Calculated properties

Q: What does DFT-PBEsol give for BaCaGeS4 (space group P2_1/m, monoclinic) (under uniaxial strain of -2% in the [100] direction)?
A: The cell volume per atom is 24.5 Å³ per atom.

Q: What does MACE-MPA-0 (machine-learned potential) give for Ba2Cd4Si3GeO14 (space group Pm, monoclinic)?
A: The min. optical phonon freq. at Γ (imag. as negative) is 45.45 1/cm.

Task: estimate the r2SCAN+D3(BJ) result for CN6O (space group Pnma, orthorhombic).
Answer: calculated minimum direct band gap 3.960 eV

Q: What does HSE06+D3 give for Hf4SnS7Se3 (space group P3m1, trigonal)?
A: The calculated E_gap is 1.29 eV.

Q: What does MGGAC give for Sc3Ga2N5 (space group I-4m2, tetragonal)?
A: The calculated minimum direct band gap is 2.626 eV.

Q: What does DFT (LDA) give for La2P (space group I4/mmm, tetragonal)?
A: The mean density of states in a window of roughly ±0.2 eV centred on EF is 1.179 states/eV per atom.

Q: What does SevenNet-0 (machine-learned potential) give for CeNF (space group R-3m, rhombohedral)?
A: The Voigt–Reuss–Hill shear modulus is 51.19 GPa, the aggregate Young's modulus Y (VRH) is 134.6 GPa, the elastic modulus C11 is 201.5 GPa, the elastic modulus C12 is 99.25 GPa, the elastic modulus C13 is 79.64 GPa and the elastic modulus C33 is 176.7 GPa.

Q: What does hybrid DFT (HSE06) give for Cr4AuGeC2 (space group P-6m2, hexagonal)?
A: The bulk elastic modulus is 223 GPa.

Task: estimate the DFT-PBEsol result for NiAuAg4 (space group P4/mmm, tetragonal).
Answer: cell volume per atom 18.4 Å³ per atom

Task: estimate the DFT (r2SCAN) result for CoPtNi2Ge2 (space group P4mm, tetragonal) (fixed PdPtNi2Ge2 cell).
Answer: ⟨dNN⟩ 2.383 Å and average of the 13 shortest interatomic distances from the Co site 2.831 Å

Q: What does DFT (r2SCAN) give for BaIrSnO6 (space group P312, trigonal)?
A: The maximum spin magnetic moment on a single atom is 1.574 μB.

Q: What does hybrid DFT (HSE06) give for MnFeSn (space group Pnma, orthorhombic) (under biaxial strain of -3.6% in the (001) plane, other dimensions fixed)?
A: The calculated E_gap is 0.00 eV.

Q: What does hybrid DFT (HSE06) give for MnCo2Ni9 (space group P4/mmm, tetragonal)?
A: The cell volume per atom is 11.3 Å³ per atom.

Task: estimate the AM05 result for ScGaAl2N4 (space group Pm) (Pm order with 62% unlike pairs).
Answer: calculated E_gap 3.11 eV

Q: What does rSCAN give for Ti2InN (space group R3m)?
A: The mean density of states in a window of roughly ±0.2 eV centred on EF is 0.556 states/eV per atom and the mean Fermi speed is 2.840 10⁵ m/s.

Task: estimate the DFT-PBEsol result for HfV2Ta6C6 (space group Immm) (-2.4% biaxial strain in the (010) plane).
Answer: cell volume per atom 12.0 Å³ per atom

Task: estimate the HISS result for CoAg (space group P2_1/m, monoclinic) (remark: doubtful: it relaxed to a cell whose proportions differ from the given one's by over 8%).
Answer: net magnetization 0.99 Bohr magnetons per atom

Task: estimate the DFT (r2SCAN) result for In5AlP3Sb3 (space group Amm2, orthorhombic).
Answer: longest P bond length in the first coordination shell 2.978 Å

Q: What does DFT (r2SCAN) give for Ni3Au3Sn2 (space group Pm, monoclinic) (under biaxial strain of +1.6% in the (001) plane, other dimensions fixed)?
A: The ⟨dNN⟩ is 2.648 Å, the minimum first-shell coordination distance d_min of Sn is 2.587 Å and the longest Sn bond length in the first coordination shell is 3.249 Å.

Task: estimate the DFT-PBEsol result for TiZr3SiGe (space group P-6m2, hexagonal).
Answer: formation energy -0.64 eV atom⁻¹

Q: What does MS1 give for tetragonal silicon disulfide (pressure: 6 GPa)?
A: The me* is 0.43 m0.

Q: What does r2SCAN+rVV10 give for CaInI3 (space group R3m, rhombohedral)?
A: The formation energy is -1.46 eV atom⁻¹.

Q: What does DFT (r2SCAN) give for FeMgIn3 (space group Pm-3m, cubic) (remark: not the ground state; doubtful)?
A: The cell volume per atom is 24.1 Å³ per atom.

Task: estimate the BLYP result for YAgAl (space group P-62m, hexagonal).
Answer: mean density of states in a window of roughly ±0.2 eV centred on EF 0.654 states/eV per atom

Task: estimate the DFT-PBEsol result for Ag3Cu4 (space group I4/mmm, tetragonal) (-2% isotropic strain within the (001) plane).
Answer: calculated E_gap 0.00 eV

Task: estimate the DFT-PBEsol result for Sc2Zr3N4 (space group P-3m1, trigonal) (remark: doubtful).
Answer: mean density of states in a window of roughly ±0.2 eV centred on EF 0.406 states/eV per atom

Q: What does DFT-PBEsol give for ScC2 (space group C2/c)?
A: The mean density of states in a window of roughly ±0.2 eV centred on EF is 0.262 states/eV per atom, the Voigt–Reuss–Hill shear modulus is 44.69 GPa, the aggregate Young's modulus Y (VRH) is 118.6 GPa, the Poisson's ratio from the Hill-averaged bulk and shear moduli is 0.327, the longitudinal wave speed cL in a polycrystal is 7.126 km s⁻¹ and the aggregate shear-wave velocity VS is 3.615 km s⁻¹.

Q: What does r2SCAN+SOC give for SbRuO3 (space group Pm-3m) (remark: doubtful)?
A: The mean density of states in a window of roughly ±0.2 eV centred on EF is 0.651 states/eV per atom and the maximum spin magnetic moment on a single atom is 0.877 μB.

Q: What does PET-OMat-S (machine-learned potential) give for WTl2OF5 (space group I4mm, tetragonal)?
A: The min. optical phonon freq. at Γ (imag. as negative) is -38.47 1/cm.

Task: estimate the hybrid DFT (HSE06) result for Hf2NbGe2 (space group P4/mbm, tetragonal).
Answer: mean density of states in a window of roughly ±0.2 eV centred on EF 0.325 states/eV per atom

Q: What does hybrid DFT (HSE06) give for Cu2SiSe4 (space group I-42m)?
A: The calculated E_gap is 0.00 eV.

Q: What does DFT-PBEsol give for 4H-zinc sulfide (space group P6_3mc, hexagonal) (under uniaxial strain of -1% in the [0001] direction)?
A: The calculated minimum direct band gap is 2.151 eV.
As measured, unstrained ZnS (4H, P63mc) has a band gap of 3.85 eV.